When Al(N(CH3)2)3 adsorbed on Al-terminated RuAl(100) precovered with 1.9 tmm per nm² (1.61 nm² cell, tmm: trimethylenemethane) is calculated with rev-vdW-DF2, the closest Al(ads)–Ru(surf) contact is 2.66 Å, the shortest adsorbate-surface Al-Al bond length is 2.69 Å, the closest N(ads)–Al(surf) contact is 2.00 Å, the longest aluminum-nitrogen bond length in the adsorbate is 2.01 Å and the longest carbon-nitrogen bond length in the adsorbate is 1.48 Å.